1. Si2Ti (Fddd), pair made of interstitial C and a Ti vacancy defect, in a hole beside the vacant site, with a the shortest axis and c the longest: RPBE + defect scattering theory (remark: not checked against measurements) Tr(Δρ_0)/(3c) (c → 0) 44.1 μΩ cm per at.%
2. Al3Ir (P63/mmc), rearranged defect that began as C on Ir's site: r2SCAN + defect scattering theory (remark: not checked against measurements; the lattice has imaginary phonons in one or more functionals; may not be converged with the cell's size; a host atom left its site as it relaxed; may depend on the cell's size) Tr(Δρ_0)/(3c) (c → 0) 104 μΩ cm per at.%, specific residual resistivity along the a axis (dilute limit) 95.0 μΩ cm per at.%, out-of-plane (c-axis) residual resistivity per at.%, dilute limit 122 μΩ cm per at.%
3. AlHf (Cmcm), N at a vacancy of Al near Al on Hf's site: PBEsol + defect scattering theory (remark: not checked against measurements; another form has nearly the same energy) Tr(Δρ_0)/(3c) (c → 0) 57.5 μΩ cm per at.%
4. Al4Ca (I4/mmm), pair made of interstitial O and an Al vacancy defect, Al vacancy on the 4d site: RPBE + defect scattering theory (remark: not checked against measurements) Tr(Δρ_0)/(3c) (c → 0) 33.5 μΩ cm per at.%
5. ZrSi (Cmcm), interstitial O next to a vacancy of Zr: PBEsol + defect scattering theory (remark: not checked against measurements) Tr(Δρ_0)/(3c) (c → 0) 68.1 μΩ cm per at.%
6. Rh (Fm-3m), pair made of interstitial C and a vacancy: RPBE + defect scattering theory residual resistivity per atomic percent in the dilute limit 4.30 μΩ cm per at.%
7. Al2La (Fd-3m), interstitial C next to a vacancy of Al: r2SCAN + defect scattering theory (remark: not checked against measurements; probably only metastable against splitting into two defects) residual resistivity per atomic percent in the dilute limit 48.9 μΩ cm per at.%
8. AlCu (C2/m), pair made of interstitial N and a Cu vacancy defect, V_Cu on the 2a site, β = 125° setting: RPBE + defect scattering theory (remark: not checked against measurements) Tr(Δρ_0)/(3c) (c → 0) 24.5 μΩ cm per at.%
9. Si3Ti5 (P6_3/mcm), C on Si's site near Si on Ti's site, in place of one Ti atom on the 4d site: r2SCAN + defect scattering theory (remark: not checked against measurements; only the initial slope, as a whole at.% may add far less; probably only metastable against splitting into two defects) Tr(Δρ_0)/(3c) (c → 0) 110 μΩ cm per at.%, specific residual resistivity along the a axis (dilute limit) 128 μΩ cm per at.%, out-of-plane (c-axis) residual resistivity per at.%, dilute limit 74.6 μΩ cm per at.%
10. Al3Cu2 (P-3m1), O at a vacancy of Cu near Cu on Al's site, in place of one Al atom on the 2d site: PBEsol + defect scattering theory (remark: not checked against measurements) Tr(Δρ_0)/(3c) (c → 0) 28.8 μΩ cm per at.%
11. Al3Ni5 (Cmmm), one excess Al atom, on the Ni sublattice, displacing the host Ni, axes chosen with a < b: RPBE + defect scattering theory (remark: not checked against measurements; less reliable, as a host atom has left its site; may depend on the cell's size) Tr(Δρ_0)/(3c) (c → 0) 46.9 μΩ cm per at.%
12. Al2Au (Fm-3m), interstitial Cl, after kicking one gold atom out of its site: RPBE + defect scattering theory (remark: not checked against measurements; less reliable, as a host atom has left its site; spin-orbit coupling would change it) residual resistivity per atomic percent in the dilute limit 18.9 μΩ cm per at.%
13. Ru (P63/mmc), interstitial C next to a vacancy of Ru: LAK + defect scattering theory Tr(Δρ_0)/(3c) (c → 0) 8.54 μΩ cm per at.%
14. Al5Mo (R-3c), rearranged configuration of C initially on the Mo site: LAK + defect scattering theory (remark: not checked against measurements; a host atom left its site as it relaxed; another form has nearly the same energy) Tr(Δρ_0)/(3c) (c → 0) 79.4 μΩ cm per at.%